Computed values

Calculations on Al2Ru3Ti in P-3m1, No. 164 with WC (remark: doubtful: it includes the strain energy of another functional's geometry) yield an energy relative to the composition-weighted average of RuAl and RuTi in their Pm-3m forms of -54.36 meV per atom.